Simulation summary

Hf1 Sn1 Te4 (space group I-4), +2.4% biaxial strain in the (001) plane, other dimensions held; PBE0@PBE; calculated direct band gap 1.895 eV
NbTi3O8 (space group C2/m), +1.5% biaxial strain in the (001) plane, other dimensions held; PET-OMat-S (machine-learned potential); strain energy Es 7.245 meV/atom; average of the two in-plane principal stresses (tension taken as positive) 6.771 GPa